InSn3 in P21/m; DFT-r2SCAN; electronic density of states N(EF) with SO coupling 0.47 per eV per atom
Rb2TlCdBr6 in P21/c; r2SCAN+rVV10; electronic density of states N(EF) with SO coupling 0.26 per eV per atom
tetragonal CoInSn2Te in P4/mmm; r2SCAN+rVV10; electronic density of states N(EF) with SO coupling 0.12 per eV per atom
Sr2ZnOsO6 in I4/m; DFT-r2SCAN; electronic density of states N(EF) with SO coupling 0.44 per eV per atom
tetragonal CaLaBi in I4/mmm; r2SCAN+rVV10; electronic density of states N(EF) with SO coupling 0.47 per eV per atom
TaNb5 in Cmmm; DFT-r2SCAN; electronic density of states N(EF) with SO coupling 1.42 per eV per atom; atomization energy per atom with SOC 6.55 eV per atom
TaNb2 in Cmmm; DFT-r2SCAN; electronic density of states N(EF) with SO coupling 1.36 per eV per atom; atomization energy per atom with SOC 6.74 eV per atom
tetragonal BaPtN in P4_2/mmc; DFT-r2SCAN; electronic density of states N(EF) with SO coupling 0.29 per eV per atom